Calculated properties

With PBEsol, we obtain for hexagonal GaSc4C2Sb (P-6m2) a density of states within about 0.2 eV of the Fermi level of 0.385 states/eV per atom, a shear modulus (Hill average) of 64.61 GPa, a Young's modulus (Hill average) of 159.6 GPa, an elastic constant C11 of 199.3 GPa, an elastic constant C12 of 65.58 GPa and an elastic constant C13 of 46.31 GPa. Calculations on Mo (uniaxial strain ∥ [001]: -2.4%) with SG4 yield a density of states within about 0.2 eV of the Fermi level of 0.617 states/eV per atom, a mean Fermi velocity of 8.037 10⁵ m/s, an energy relative to the unstrained cell of 13.04 meV/atom and a uniaxial stress, positive in tension of -10.76 GPa. Calculations on hexagonal beryllium selenide (BeSe2) (P63/mmc) (P = 2 GPa) with PBEsol+D3 yield a density of states within about 0.2 eV of the Fermi level of 0.181 states/eV per atom and an enthalpy relative to the Pnnm structure of 103.5 meV/atom. Calculations on tetragonal Ta-Ti-Co compound TaTiCo2 (P4/mmm) (uniaxial strain ∥ [001]: -4.5%, transverse dimensions constant) with PBEsol yield a density of states within about 0.2 eV of the Fermi level of 1.236 states/eV per atom, a mean Fermi velocity of 3.330 10⁵ m/s, an energy relative to the unstrained cell of 22.50 meV/atom and a uniaxial stress, positive in tension of -13.02 GPa. With r2SCAN, we obtain for tetragonal rubidium thallium copper fluoride (RbTlCu2F6) (I422) (P = 4 GPa) a density of states within about 0.2 eV of the Fermi level of 0.322 states/eV per atom. Calculations on Pd5PbAs (P4/mmm) (-2.4% biaxial strain in the (001) plane, other dimensions held) with OFR2 (remark: doubtful) yield a density of states within about 0.2 eV of the Fermi level of 0.384 states/eV per atom. With PBEsol, we obtain for rhombohedral GaIn3BP5 (R3m) (same cell size and shape as In3GaBAs5) a density of states within about 0.2 eV of the Fermi level of 0.035 states/eV per atom. Calculations on trigonal ReTa2S2Se4 (P3m1) with r²SCAN+D3(BJ) yield a density of states within about 0.2 eV of the Fermi level of 0.685 states/eV per atom. With PBEsol, we obtain for orthorhombic Ta3HfCN2 (Imm2) a density of states within about 0.2 eV of the Fermi level of 0.412 states/eV per atom. With rSCAN, we obtain for orthorhombic KAsTe3 (Immm) a density of states within about 0.2 eV of the Fermi level of 0.451 states/eV per atom. With LDA, we obtain for trigonal Ti-Mo-Co compound TiMoCo (P3m1) (same cell size and shape as WMoCo) a density of states within about 0.2 eV of the Fermi level of 1.373 states/eV per atom, a mean Fermi velocity of 2.448 10⁵ m/s, a spin polarisation near the Fermi level of -10.76 % and a largest spin moment on one atom of 0.720 μB. With r²SCAN-L, we obtain for hexagonal SnTa4C2As (P-6m2) (biaxial ε_∥ = +1.6%, (0001) plane) a density of states within about 0.2 eV of the Fermi level of 0.345 states/eV per atom.